DFT results

Ti3CoNi2GeSi2 [Pm] by PBEsol => mean distance from Co to its 12 nearest neighbours 2.611 Å, mean distance from Ni to its 12 nearest neighbours 2.630 Å
WMoIrCo4Cu [Pm] by r2SCAN => mean distance from Co to its 12 nearest neighbours 2.569 Å, mean distance from Cu to its 12 nearest neighbours 2.577 Å